Calculated properties

Task: estimate the r²SCAN molecular dynamics result for the recoil ejection of GeCl from the surface of Si0.5Ge0.5(100)-(2×1):Cl surface with one Cl bonded to each dimer atom (kick along the outward normal to the group GeCl as a whole, which has 1 Ge-Ge and 2 Ge-Si bonds to the surface and whose Ge lies 2.07 Å below the highest atom, 1.22 nm² cell at 0 K, one trajectory after a recoil of 7.664 eV).
Answer: kinetic energy of the GeCl along the normal (at 156.27 fs) 1.15 eV and kinetic energy of the GeCl along the normal (at 192.04 fs) 0.91 eV